compound, space group, system, functional, remark, result
interstitial H in a non-crystalline In-Ga-Zn mixed oxide (In:Ga:Zn = 3:1:1 by moles of metal), -, independent structural model 4 with 168 atoms, DFT-HSE06, "a learned potential made the glass; the activation energy is too high, to judge by measurements", "activation energy for long-range migration out of the deepest trap site, charge +1 1.09 eV"
a (001) superlattice of rutile TiO2 and ZrO2, -, "1 and 3 cation planes in turn, stress-free, space group Cmmm", r²SCAN+rVV10, not checked against measurements, average Zr–ligand bond length 2.095 Å; minimum first-shell bond length R_min of Zr 2.068 Å; ECN of Zr 6; maximum Zr displacement from the ideal position 0.03 Å; average Ti–ligand bond length 1.982 Å; minimum first-shell bond length R_min of Ti 1.979 Å
Pca2_1 HfO2(001) ferroelectric capacitor with RhAl(110) top and bottom electrodes in short circuit, -, "8 cation layers thick, CsCl-type RhAl strained to match the film, abrupt interfaces, single domain, polarization referenced to cubic fluorite", PBEsol with a finer k-mesh on r²SCAN+rVV10 geometries, the same calculation in HSE06 missed its lab check, electron SBH at the interface on the tail side of the polarization vector 1.81 eV; conduction-band offset from the electrode Fermi level (P toward the interface) 2.10 eV; hole SBH at the interface on the tail side of the polarization vector 2.61 eV; depth of the valence-band maximum below the electrode Fermi level (P toward the interface) 2.32 eV
ScAl intermetallic, Pm-3m, "Cl interstitial defect, Cl incorporated from HCl with loss of H2, at its preferred site coordinated to 2 Al and 4 Sc", r²SCAN+rVV10 on rescaled r²SCAN geometries, not checked against measurements, dissolution energy neglecting zero-point vibrations 1.65 eV; energy of solution corrected for zero-point vibrations using r2SCAN frequencies 1.66 eV
the gas-phase reaction WCl5 + Si(O)(OSiH3)2 → W(OSiCl(OSiH3)2)Cl4, -, "second reactant: a molecular model of a silanone, which is an Si=O; surface modeled: silica", r²SCAN-D4//ωB97X-D3(BJ), not checked against measurements; strong spin-orbit coupling is left out, ΔrH(298 K) -316.9 kJ mol⁻¹
third transition state in the aqueous cleavage of the Si-O bond of Si(OSiH3)3-OH (a cluster model of SiO2) by two HF, -, "3 further explicit waters, etchant at 1 mol/L, its parts already together, associative path; at this point: Si-O breaks", ωB97M-V/SMD//B3LYP-D4, -, Wiberg bond index of the Si–O bond to the leaving group 0.21; IAO partial charge of the central Si 1.95 e; IAO atomic charge on the departing O atom -0.74 e
"amorphous multicomponent oxide with In, Ga and Zn cations in a mole ratio of 3:1:2", -, "O atom (bonded to 1 In and 3 Zn; 3.33 Å from the defect) at interstitial H (charge +1; as a hydroxyl; nearest metals Zn at 2.2 Å, Ga at 2.5 Å, Ga at 2.8 Å, Zn at 2.8 Å and In at 3.0 Å)", DFT-r2SCAN, such values missed their lab check; a learned potential made the glass, C_Q(¹⁷O) -2.12 MHz; electric field gradient asymmetry parameter 0.75
an O vacancy in a stack of amorphous SiO2 between W(110) electrodes with 1.8 more O per nm², -, "7.5 Å from the electrode's outer plane at interface 1, in the amorphous SiO2, at a site bonded to 2 Si, 8.8×10¹³ per cm²", LAK, one site in one model; includes a wider rearrangement of the stack; not checked against measurements, "E^f at EF of the metal electrode, vs. O2 molecules 5.66 eV; scavenging energy for moving this site's O to an interstitial site inside the electrode (negative = favourable) 6.37 eV; ΔE(O: this site → nearer interface), negative if favorable 1.54 eV"
alpha-quartz SiO2, -, "F on the O site next to a H interstitial defect, lowest-energy configuration for each charge state", DD-r²SCAN, the pair may not be bound; not checked against measurements, "(−2/0) thermodynamic transition level above the valence band edge 9.20 eV; dε(0/-2)/dP, referenced to the VBM -31 meV/GPa; ∂(E_CBM − ε(0/-2))/∂P 160 meV/GPa"
m-HfO2, -, "In on the Hf site next to a H interstitial defect, charge 0, C1 symmetry, local vibrational mode: the 2nd highest of 2, a bend or wag of H across its bond to O", PBEsol at r²SCAN's lattice, -, harmonic vibrational frequency 898 cm-1
"TiN(111), with a full layer of O in the places of the next N, and H on one O in three", -, "dicarbonyl(methylcyclopentadienyl)(nitrosyl)molybdenum adsorbed, 0.93 nm² cell", rev-vdW-DF2//r²SCAN+rVV10, not checked against measurements, "adsorption energy for molecular (undissociated) adsorption, negative if favourable -0.80 eV"
4H-SiC, -, "Ti on the Si site next to a H interstitial defect, 4H structure, net charge -1, Cs-symmetric geometry", DFT-r2SCAN, -, length of the defect's H-Ti bond 1.746 Å; net μ_spin 0 μB
alpha-Ga2O3, -, "Cl interstitial defect, chemical potentials referenced to the elemental phases", DFT-HSE06, a lower state may be missing; the guest may have taken a host atom's site; not checked against measurements, formation energy at the VBM for charge state -1 10.24 eV
oxidative attack of aqueous HO2⁻ on the Si–Ge bond of the SiF3–GeH3 cluster model of SiGe, -, "3 additional explicit water molecules, 1 M etchant, stepwise oxidation", ωB97M-V/SMD//B3LYP-D4, this method missed its lab check, "Gibbs free energy of the reactant complex relative to the separated reactants at 25 °C 18.6 kJ mol⁻¹; ΔG(INT) vs. separated reactants (adduct, 25 °C) -54.3 kJ mol⁻¹; Gibbs free energy change from the free reactants to the second transition state (Ge–O bond forms as the Si–Ge and O–O bonds break and hydrogen is transferred) at 25 °C -10.9 kJ mol⁻¹; Gibbs free energy change from the separated reactants to the product complex at 25 °C -528.5 kJ mol⁻¹"
"indium-doped HfO2, antipolar orthorhombic phase (Pbca), 18.8% of cation sites doped, 4.69% of oxygen sites vacant as compensation", -, "zero stress, one Hf26In6O61 special quasirandom structure (SQS)", r²SCAN+rVV10, not checked against measurements, short lattice constant of the pseudocubic cell 5.043 Å; intermediate pseudocubic lattice parameter 5.073 Å; longest edge of the pseudocubic cell 5.210 Å
oxygen vacancy (V_O) in amorphous indium gallium zinc oxide with In:Ga:Zn = 2:1:2, -, "Δμ = 0 relative to ½O2, EF = CBM, sample 4 with 161 atoms", HISS, a learned potential made the glass; not checked against measurements; corrected for the glass's own relaxation, minimum formation energy among the sites for charge +2 2.60 eV
F-43m 3C-SiC with Sb impurities filling 3.12% of the C sites (N_Sb = 1.5×10²¹ cm⁻³), -, "periodic charge-neutral doping, pristine r2SCAN lattice constants, SOC not included", LAK on r²SCAN geometries, not checked against measurements, "rms electron–impurity matrix element times supercell volume at momentum transfer 1.44 Å⁻¹, 0.00 eV from the band edge 160 eV Å³"
the gas-phase dissociation HfCp(OH)3⁺ → HfCp(OH)2 + OH⁺, -, -, ωB97M-V//ωB97X-D3(BJ), not checked against measurements, ΔE_diss(0 K) 10.09 eV
CCCH2CHCCCHCH2 ring adsorbed on Ir(211), -, -, rev-vdW-DF2, -, "shortest C-Ir distance (adsorbate C, surface Ir) 2.09 Å; longest C–C bond in the adsorbed species 1.54 Å"
shorted thin-film capacitor of wurtzite-structured Al0.67Sc0.33N(0001) with Al-terminated CoAl(001) as top and bottom electrodes, -, "8 cation planes thick, ordered alloy with zigzag chains of the rarer cation, CsCl-type CoAl strained to fit the film, abrupt single-domain model, planes counted from the interface that the polarization points away from", r²SCAN+rVV10, not checked against measurements, average cation Bader charge in cation layer 1 2.21 e; average cation Bader charge in cation layer 2 2.23 e; average cation Bader charge in cation layer 3 2.23 e; average cation Bader charge in cation layer 4 2.23 e; average cation Bader charge in cation layer 5 2.23 e; average cation Bader charge in cation layer 6 2.23 e
unmodified Cu2O (111) surface, -, "ordered monolayer of the thiol C6H5F9S (R-SH → RS* + H*, R = 1H,1H,2H,2H-perfluorohexyl, H* on a surface anion)", BEEF-vdW on rev-vdW-DF2 geometries, "this kind of calculation missed its lab check; a non-stoichiometric surface may be more stable; at one density or more, includes a rearrangement of the surface", "packing density with the lowest energy per molecule among 1.61, 2.15 and 3.23 1.61 molecules/nm²"
rhombohedral MoB2, -, -, optB88-vdW//rev-vdW-DF2, not checked against measurements, Gibbs free energy of formation at 200 °C (harmonic approximation) -0.411 eV atom⁻¹; Gibbs free energy of formation at 300 °C (harmonic approximation) -0.411 eV atom⁻¹; Gibbs free energy of formation at 400 °C (harmonic approximation) -0.411 eV atom⁻¹
the gas-phase reaction Si(iPr)(OMe)3 → Si(OMe)3 + iPr, -, -, CCSD(T)//PBE0-D3(BJ), -, bond dissociation enthalpy (BDE) at 298 K 377.2 kJ mol⁻¹
perovskite CaTiO3 with 1 Hf for Ti in 8 formula units, -, "stress-free, space group P1", DD-PBE0 on r²SCAN+rVV10 geometries, not checked against measurements, calculated band gap 4.08 eV
gas-phase reaction MoOF3 + NH3 → MoOF2(NH2) + HF, -, -, transition-state theory on CCSD(T)//PBE0-D3(BJ), not checked against measurements; the saddle lies below the separated products; the barrier from the reactants' complex may be much higher, log10 of the pseudo-first-order rate constant in s⁻¹ at 100 Pa of co-reactant and 200 °C 1.0; log10 of the pseudo-first-order rate constant in s⁻¹ at 100 Pa of co-reactant and 300 °C 1.3; log10 of the pseudo-first-order rate constant in s⁻¹ at 100 Pa of co-reactant and 400 °C 1.5
CHNH(a) → CNH(a) + H(a) on Al3Sc(111)-Al/Sc, -, -, rev-vdW-DF2, not checked against measurements, ΔE_rxn (species adsorbed separately) 0.62 eV
clean RuAl(110) slab, -, "surface Ru atom (bonded to 6 Al and 4 Ru, and to Ti and I of the adsorbate; 0.2 Å above the adsorbate-free surface's top heavy atom) beside intact adsorbed TiI4, θ = 1.00 nm⁻²", PBEsol ΔSCF on r²SCAN+rVV10 geometries, "its lab check passed, but had no case like this; partly dissociated, with a bond stretched by over 18%; its calibration, in a metal, may not carry over; at best metastable, as a reacted form is lower", "Ru 3d5/2 BE (vs. EF, one-point calibration to experiment) 279.02 eV"
loss of Cl⁻ from MoO2Cl(NH2) on gas-phase electron attachment to leave neutral MoO2(NH2), -, -, ωB97M-V//ωB97X-D3(BJ), not checked against measurements, thermochemical reaction threshold ΔE(0 K) 0.61 eV
fcc Cu(111) with one substitutional Al atom per cell in its top layer, -, in-plane cell area 89 Å², DFT-r2SCAN, -, mean Cu-Al nearest-neighbour distance for bonds between added atoms and the substrate 2.57 Å
dissociation of adsorbed N2H4 into 2 adsorbed NH2 on Mo(110) at a Cl precoverage of 8.9 nm⁻², -, in-plane cell area 1.12 nm², optB88-vdW//rev-vdW-DF2, "the same calculation in rev-vdW-DF2 missed its lab check on clean surfaces' barriers; the layer rearranges into a higher form than its reference, and a lower one may exist", "Ea from the adsorbed reactant 0.72 eV; Ea,rev (from separately adsorbed products) 2.47 eV; ETS(covered) − ETS(clean), both relative to the gas phase 1.70 eV"
gas-phase dissociative ionization e⁻ + nBuSH → nBu⁺ (rearranged) + SH + 2 e⁻, -, parent molecule: 1-butanethiol, CCSD(T)//ωB97X-D3(BJ), not checked against measurements, thermochemical reaction threshold ΔE(0 K) 10.26 eV
bare Mo(110) against amorphous Si3N4 having 4.3 NH2 and 4.3 NH sites per nm², -, "initial uptake of tetrakis(dimethylamido)molybdenum after the inhibitor acetylacetone (enol) (100 Pa; a full layer wherever it stays), precursor gas at 10 Pa", transition-state theory on r²SCAN+rVV10 (no better than guessing on published processes), "this method missed its lab check on sticking probabilities; first steps on ideal surfaces, not a film's selectivity; one patch of a glass that a learned potential made; the reference surface relaxed to a lower form; the slab has a lower form; this approach missed its lab check on selectivity; uptake on Mo(110) may be too high", log10(R_Mo(110)/R_Si3N4) for uptake at 150 °C -22.0; log10(R_Mo(110)/R_Si3N4) for uptake at 250 °C -18.2; log10(R_Mo(110)/R_Si3N4) for uptake at 350 °C -15.7